Computed values

TlScZrS6 (space group C2/m) by r²SCAN+rVV10 → crystal density 4.49 g/cm^3, cohesive energy 4.77 eV/atom
Cr3Ni3SiP2 (space group P-62m, #189) by r²SCAN → crystal density 6.48 g/cm^3, cohesive energy 4.53 eV/atom, electronic DOS g(EF) 0.535 per eV per atom
UFeSi2 (space group Pbcm, #57) by r²SCAN → crystal density 9.01 g/cm^3, cohesive energy 5.30 eV/atom, electronic DOS g(EF) 0.13 per eV per atom
SiO2 (silica) (space group I-42d, #122) by PBE → crystal density 2.91 g/cm^3, decomposition energy ΔEd (compound minus competing phases) 125 meV atom⁻¹, cohesive energy 6.26 eV/atom; vs experiment: SiO2 (hexagonal quartz-like): density = 2.65 g/cm³; SiO2 (phase not stated): cohesive energy = 6.43 eV per atom (heats of formation)
CaZn2P2 (space group P-3m1, #164) by r²SCAN+rVV10 → crystal density 4.11 g/cm^3, decomposition energy ΔEd (compound minus competing phases) -105 meV atom⁻¹, cohesive energy 3.38 eV/atom
Ag2CrO4 (silver chromate) (space group Fd-3m, #227) by r²SCAN → crystal density 6.07 g/cm^3, decomposition energy ΔEd (compound minus competing phases) -55 meV atom⁻¹, cohesive energy 4.10 eV/atom; vs experiment: Ag2CrO4 (Pnma): density = 5.625 g/cm³ (298 K)
La2Pt3Bi (space group R-3m) by PBE → crystal density 13.19 g/cm^3, decomposition energy ΔEd (compound minus competing phases) 235 meV atom⁻¹, cohesive energy 5.42 eV/atom, electronic DOS g(EF) 0.65 per eV per atom
FeRe2O8 (iron(II) perrhenate) (space group P-1, #2) by r²SCAN+U → crystal density 2.74 g/cm^3, decomposition energy ΔEd (compound minus competing phases) 31 meV atom⁻¹
KSr3VAs4 (space group R3m, #160) by PBE → crystal density 4.01 g/cm^3, decomposition energy ΔEd (compound minus competing phases) 104 meV atom⁻¹, cohesive energy 3.32 eV/atom
LiAlF4 (lithium tetrafluoroaluminate) (space group F-43m, #216) by PBE → crystal density 1.31 g/cm^3, decomposition energy ΔEd (compound minus competing phases) 40 meV atom⁻¹, cohesive energy 4.92 eV/atom
KFeMo2O8 (space group P-3m1, #164) by r²SCAN+U → crystal density 3.48 g/cm^3, decomposition energy ΔEd (compound minus competing phases) -11 meV atom⁻¹; vs experiment: KFeMo2O8 (P-3c1): density = 3.36 g/cm³ (directly measured density)
La2SbO2 (space group I4/mmm, #139) by r²SCAN → crystal density 6.22 g/cm^3, cohesive energy 6.17 eV/atom, electronic DOS g(EF) 0.168 per eV per atom
LiMnTiCl6 (space group P312, #149) by r²SCAN+U+rVV10 → crystal density 2.70 g/cm^3
BaSi2B2O8 (space group P-3, #147) by r²SCAN → crystal density 3.61 g/cm^3, decomposition energy ΔEd (compound minus competing phases) 11 meV atom⁻¹, cohesive energy 6.56 eV/atom
Mn(BF4)F2 (space group P21, #4) by r²SCAN+U+rVV10 → crystal density 3.17 g/cm^3, decomposition energy ΔEd (compound minus competing phases) 40 meV atom⁻¹
LaHTe (space group P63/mmc) by PBE → crystal density 6.46 g/cm^3, decomposition energy ΔEd (compound minus competing phases) 16 meV atom⁻¹, cohesive energy 4.23 eV/atom
Co2NbGe (space group Fm-3m, #225) by r²SCAN → crystal density 8.99 g/cm^3, decomposition energy ΔEd (compound minus competing phases) 187 meV atom⁻¹, cohesive energy 5.14 eV/atom, electronic DOS g(EF) 0.30 per eV per atom
TlHg5Cl11 (space group C2/m, #12) by PBE → crystal density 4.78 g/cm^3, decomposition energy ΔEd (compound minus competing phases) 9 meV atom⁻¹, cohesive energy 1.80 eV/atom
CrNbVO6 (space group P42nm, #102) by r²SCAN → crystal density 5.15 g/cm^3, decomposition energy ΔEd (compound minus competing phases) 9 meV atom⁻¹, cohesive energy 6.19 eV/atom
LuMgRhSn (space group F-43m, #216) by PBE → crystal density 8.64 g/cm^3, cohesive energy 4.10 eV/atom, electronic DOS g(EF) 0.52 per eV per atom
KNaPtS2 (space group Cmc21) by r²SCAN+rVV10 → crystal density 4.88 g/cm^3, decomposition energy ΔEd (compound minus competing phases) 9 meV atom⁻¹, cohesive energy 3.92 eV/atom
BaMn4GeAs2 (space group P4/mmm, #123) by r²SCAN → crystal density 5.65 g/cm^3, decomposition energy ΔEd (compound minus competing phases) 17 meV atom⁻¹, cohesive energy 3.74 eV/atom
GdPt2B2C (space group I4/mmm, #139) by r²SCAN → crystal density 12.42 g/cm^3, decomposition energy ΔEd (compound minus competing phases) 37 meV atom⁻¹, cohesive energy 6.59 eV/atom, electronic DOS g(EF) 0.35 per eV per atom
Cd4BeSe5 (space group I-4) by r²SCAN+rVV10 → crystal density 5.54 g/cm^3, decomposition energy ΔEd (compound minus competing phases) 15 meV atom⁻¹, cohesive energy 3.03 eV/atom